First-principles data

GaN, Si_Ga–Zn_Ga pair, charge 0, C1 symmetry, local vibrational mode: the 5th highest of 8, mostly of atoms other than the defect's Si, in a phonon gap / r²SCAN / share of the mode's kinetic energy (on an N 1.74 Å from the defect's Si): 0.55 / share of the mode's kinetic energy (on an N 1.79 Å from the defect's Si, the higher in share of 2 such): 0.10 / share of the mode's kinetic energy (on an N 1.79 Å from the defect's Si, the lower in share of 2 such): 0.08 / share of the mode's kinetic energy (on an N 1.78 Å from the defect's Si): 0.08 / share of the mode's kinetic energy (on the defect's Si): 0.04
wurtzite ZnO in P63mc, Al on Zn's site next to Li on Zn's site, charge 0, Cs symmetry, local vibrational mode: the 6th highest of 10, in a phonon gap / r²SCAN / share of the mode's kinetic energy (on an O 1.96 Å from the defect's Li, the higher in share of 2 such): 0.04 / share of the mode's kinetic energy (on an O 1.96 Å from the defect's Li, the lower in share of 2 such): 0.04 / share of the mode's kinetic energy (on an O 1.80 Å from the defect's Al, the lower in share of 2 such): 0.03 / angle of the motion from the c axis (for the defect's Li): 36 degrees
4H-SiC, Mg_Si–S_C pair, 4H polytype, charge 0, C3v symmetry, local vibrational mode: the 3rd highest of 3, mostly of atoms other than the defect's Mg, in a phonon gap / r²SCAN / share of the mode's kinetic energy (on a C 2.02 Å from the defect's Mg, the highest in share of 3 such): 0.19 / share of the mode's kinetic energy (on a C 2.02 Å from the defect's Mg, the 2nd highest in share of 3 such): 0.18 / share of the mode's kinetic energy (on a C 2.02 Å from the defect's Mg, the 3rd highest in share of 3 such): 0.18 / share of the mode's kinetic energy (on a C 2.60 Å from the defect's Mg): 0.16 / share of the mode's kinetic energy (on a nearby Si): 0.02
bixbyite Y2O3, F_O–H_i pair, charge 0, C1 symmetry, local vibrational mode: the 3rd highest of 3 / r²SCAN / share of the mode's kinetic energy (on the defect's H): 0.95 / angle of the motion from a ⟨111⟩ direction (for the defect's H): 10 degrees
hexagonal GeO2, Al_Ge–N_O pair, charge +1, C1 symmetry, local vibrational mode: the 3rd highest of 5 found about its light atoms, in a phonon gap / r²SCAN / share of the mode's kinetic energy (on the defect's N): 0.25 / share of the mode's kinetic energy (on an O 1.34 Å from the defect's N): 0.22 / share of the mode's kinetic energy (on an Al 1.98 Å from the defect's N): 0.16 / share of the mode's kinetic energy (on a Ge 1.93 Å from the defect's N): 0.07 / share of the mode's kinetic energy (on a nearby O): 0.05 / angle of the motion from the c axis (for the defect's N): 33 degrees
AlN, point defect N_Al, charge +3, Cs symmetry, local vibrational mode: the highest of 2, mainly a stretch of N-N / r²SCAN / share of the mode's kinetic energy (on the defect's N): 0.66 / share of the mode's kinetic energy (on an N 1.34 Å from the defect's N): 0.23 / share of the mode's kinetic energy (on an N 1.39 Å from the defect's N, the higher in share of 2 such): 0.03 / share of the mode's kinetic energy (on an N 1.39 Å from the defect's N, the lower in share of 2 such): 0.03 / angle of the motion from the c axis (for the defect's N): 14 degrees